DFT results

## BaPb(BO₃)₂ (R-3, rhombohedral), (10-14) facet
DFT-r2SCAN results
surface energy per unit area: 0.6 J/m^2

## ordered In₀.₅Al₀.₅P (P-4m2, tetragonal), (100) facet
DFT-r2SCAN results
surface energy per unit area: 0.9 J/m^2

## Cu16Cd7GeSi8Se24S8 (Cm), (111) surface
DFT-r2SCAN results
surface energy per unit area: 0.4 J/m^2

## Nb₅GaSb₂ (I4/mcm, tetragonal), (411) facet
DFT-r2SCAN results
surface energy per unit area: 1.8 J/m^2

## NbSi (Cmcm, orthorhombic), (112) facet
DFT-r2SCAN results
surface energy per unit area: 1.8 J/m^2

## Sc₁₆AgAl₄₇ (I4/mmm, tetragonal), (001) facet
DFT-r2SCAN results
surface energy per unit area: 1.5 J/m^2

## ZrIr₂ (Fd-3m, cubic), (311) facet
DFT-r2SCAN results
surface energy per unit area: 2.2 J/m^2

## HfTi₂C₃ (Immm, orthorhombic), (010) facet
DFT-r2SCAN results
surface energy per unit area: 1.8 J/m^2

## beta-tin (I4₁/amd, tetragonal), (100) facet
r2SCAN+rVV10 results
surface energy per unit area: 0.7 J/m^2
experiment: Sn (I41/amd): mean surface energy 0.685 J/m² (solid-vapour, at the melting point)

## Sc₃ZrN₄ (Pm-3m, cubic), (100) facet
DFT-r2SCAN results
surface energy per unit area: 1.5 J/m^2

## Hf₂TcOs (Fm-3m, cubic), (331) facet
DFT-r2SCAN results
surface energy per unit area: 2.9 J/m^2

## ScB₄ (P4/mbm, tetragonal), (221) facet
DFT (LDA) results
surface energy per unit area: 1.9 J/m^2

## titanium phosphide (P6₃/mmc, hexagonal), (10-10) facet
r2SCAN+rVV10 results
surface energy per unit area: 1.6 J/m^2

## Ba₃Lu₂O₆ (I4/mmm, tetragonal), (001) facet
DFT-r2SCAN results
surface energy per unit area: 0.7 J/m^2

## AgGeSiP₃ (Cm, monoclinic), (010) facet
DFT-r2SCAN results
surface energy per unit area: 0.7 J/m^2

## Ba₂₄CoSn₇O₄₀ (I-4, tetragonal), (110) facet
DFT-r2SCAN results
surface energy per unit area: 0.7 J/m^2